{"formula": "Al5B2P2As5", "sg": "R3m", "case": "+1% biaxial strain in the (0001) plane", "xc": "r2SCAN", "mean electron mass [m_e]": 0.27}
{"formula": "Al1 Ga2 N3", "sg": "Cmc2_1, orthorhombic", "xc": "PBEsol", "hole mass (harmonic mean over directions) [m_e]": 0.547}
{"formula": "As1 Ca4 Cl1 Se2", "sg": "I4/mmm, tetragonal", "xc": "TPSS", "remark": "doubtful", "hole mass (harmonic mean over directions) [m_e]": 0.616}
{"formula": "Cl6 In1 Y1", "sg": "C2/c, monoclinic", "xc": "rev-vdW-DF2", "mean electron mass [m_e]": 0.88}
{"formula": "zincblende magnesium telluride", "case": "at 1.5 GPa", "xc": "GLLB-SC", "hole mass (harmonic mean over directions) [m_e]": 0.495}
{"formula": "HfTi3Sn2", "sg": "P-3m1", "case": "P-3m1 order with 43% unlike pairs", "xc": "optB88-vdW", "remark": "doubtful: it includes the strain energy of another functional's geometry", "energy of formation [eV/atom]": -0.26}
{"formula": "Cu2 Fe1 Ni1", "sg": "P4mm, tetragonal", "xc": "PET-OMat-S (machine-learned potential)", "bulk modulus [GPa]": 151}
{"formula": "B4 Ga1 Hf1", "sg": "Immm, orthorhombic", "xc": "LDA (VWN)", "computed band gap [eV]": 0.00}